First-principles data

Calculations on the (110) surface of VW8 [I4/mmm] (6.6 Å film) with PET-OMat-S (machine-learned potential) yield a surface energy of 3.21 J/m².
Calculations on the (100) surface of Hf4Se [I-42d] (12.4 Å film) with r²SCAN yield a surface energy of 1.62 J/m².
Calculations on a SrAlSiH(11-20) slab [P3m1] (12.6 Å film) with r²SCAN yield a surface energy of 1.00 J/m².
With r²SCAN, we obtain for a ZrCoSi3(100) slab [Cmmm] (7.6 Å film) a surface energy of 1.95 J/m².
Calculations on a CaNi4Sb2(100) slab [P4_2/mnm] (3.8 Å film) with r²SCAN yield a surface energy of 1.24 J/m².
With HSE, we obtain for a Sc4S(10-11) slab [R-3m] (8.8 Å film) (remark: doubtful: it includes the strain energy of another functional's geometry) a surface energy of 0.90 J/m².
Calculations on the (100) surface of Pd8Al2Sb [C2/m] (19.8 Å film) with r²SCAN+SOC (remark: doubtful: it includes the strain energy of another functional's geometry) yield a surface energy of 1.66 J/m².
With r²SCAN, we obtain for a Sr3Au2Ge2(001) slab [C2/m] (7.2 Å film) a surface energy of 0.81 J/m².
Calculations on a CsHgBiF6(11-20) slab [P312] (12.5 Å film) with PET-MAD-S 1.6 (machine-learned potential) yield a surface energy of 0.17 J/m².
With DFT-LDA, we obtain for a Ni6In2N(111) slab [Fm-3m] (8.7 Å film) (remark: doubtful: it includes the strain energy of another functional's geometry) a surface energy of 1.72 J/m².
Calculations on the (010) surface of MgZnS2 [Pmc21] (13.5 Å film) with PET-OMAD-S+D3(BJ) (machine-learned potential) yield a surface energy of 0.82 J/m².
Calculations on a WMoCrC3(11-20) slab [P3m1] (5.7 Å film) with r²SCAN+rVV10 yield a surface energy of 3.95 J/m².
With PET-OMAD-S (machine-learned potential), we obtain for a Ti4Rh5Al(110) slab [P4/mmm] (4.1 Å film) a surface energy of 1.94 J/m².
Calculations on a SrAu2Ge2(110) slab [P4/nmm] (4.4 Å film) with r²SCAN+SOC (remark: doubtful: it includes the strain energy of another functional's geometry) yield a surface energy of 0.76 J/m².
With r²SCAN, we obtain for a Fr2TlAlF6(110) slab [Fm-3m] (6.4 Å film) a surface energy of 0.26 J/m².
Calculations on a Hf2RuSi2(010) slab [C2/m] (8.0 Å film) with optPBE-vdW (remark: doubtful: it includes the strain energy of another functional's geometry) yield a surface energy of 2.45 J/m².
With GGA-PBEsol, we obtain for a SrLa5Ag6(100) slab [Cmmm] (8.0 Å film) a surface energy of 0.83 J/m².
With TM, we obtain for the (100) surface of Zr3Ta2C5 [C2/m] (4.7 Å film) (remark: doubtful: it includes the strain energy of another functional's geometry) a surface energy of 4.51 J/m².
With MACE-MPA-0 (machine-learned potential), we obtain for a Ga2Ti2O7(010) slab [P2_1/c] (14.7 Å film) a surface energy of 0.80 J/m².
Calculations on the (100) surface of Ir3Zn7 [C2/m] (6.7 Å film) with r²SCAN+SOC (remark: doubtful: it includes the strain energy of another functional's geometry) yield a surface energy of 1.84 J/m².
With PET-OMat-S (machine-learned potential), we obtain for a Mg3BN3(110) slab [P4/mmm] (4.4 Å film) a surface energy of 0.69 J/m².
With r²SCAN, we obtain for the (010) surface of Hf3TiIn [Cmcm] (11.3 Å film) a surface energy of 1.44 J/m².
With WC, we obtain for a NbVB(001) slab [I4/mmm] (13.0 Å film) (remark: doubtful: it includes the strain energy of another functional's geometry) a surface energy of 3.28 J/m².
Calculations on a Sr2P(001) slab [Fd-3m] (9.3 Å film) with GGA-PBEsol yield a surface energy of 0.44 J/m².
Calculations on the (100) surface of Fe2B [I4/mcm] (10.0 Å film) with r²SCAN (remark: doubtful) yield a surface energy of 3.36 J/m².
Calculations on a NaSrBi(10-10) slab [P-62m] (14.4 Å film) with r²SCAN yield a surface energy of 0.63 J/m².
With GGA-PBEsol, we obtain for the (100) surface of Ga3Al2P5 [Imm2] (7.7 Å film) a surface energy of 0.93 J/m².
With GGA-PBEsol, we obtain for a RbNiInCl6(11-20) slab [P312] (9.5 Å film) a surface energy of 0.22 J/m².
Calculations on the (110) surface of InAlP2 [I-42d] (6.0 Å film) with PET-MAD-S 1.6 (machine-learned potential) yield a surface energy of 0.91 J/m².
With HSE, we obtain for a monoclinic NaSbS2(001) slab (14.2 Å film) a surface energy of 0.18 J/m².
Calculations on an In2GeTe(110) slab [I-42d] (9.0 Å film) with DFT-LDA (remark: doubtful: it includes the strain energy of another functional's geometry) yield a surface energy of 0.54 J/m².
Calculations on the (100) surface of LuCuAs2 [P4/nmm] (7.6 Å film) with r²SCAN+SOC (remark: doubtful: it includes the strain energy of another functional's geometry) yield a surface energy of 1.19 J/m².